Computed values

formula; space group; case; experiment; theory; formation energy [eV per atom]
Sn₂GeSi; I-42d; -; -; r²SCAN; 0.09
AgAuCd₂; Fm-3m; -; -; r²SCAN; -0.16
Ag₄Te₅S; Pmmn; -; -; r²SCAN; 0.02
ScRh3B; Pm-3m; -; -; r²SCAN; -0.80
Na₅Ca₂; I4/mmm; -; -; r²SCAN; 0.02
Fe₂Ge; P-62m; -; -; r²SCAN; 0.04
Hf₂NiGa₃; Cm; -; -; r²SCAN; -0.57
Ba₂Cd(BO₃)₂; C2/m; -; -; rev-vdW-DF2; -2.62
In₂Zr₃Te₆; C2/m; -; -; r²SCAN; -0.83
ScZrN2; P4/mmm; -; -; r²SCAN; -2.11
MgBON; Pca21; -; -; HSE06; -1.82
CaSb3O7; Pc; no spin; -; r²SCAN; -1.74
Rb₂SnO₂; P-1; -; -; r2SCAN+rVV10; -1.56
Y₂InGa₂; P4/mbm; -; -; r²SCAN; -0.75
silicon(II) sulfide; Cmcm; -; -; HSE06; -0.48
dihafnium silicide; I4/mcm; -; formation enthalpy = -190 kJ/mol (298 K); optB86b-vdW; -0.74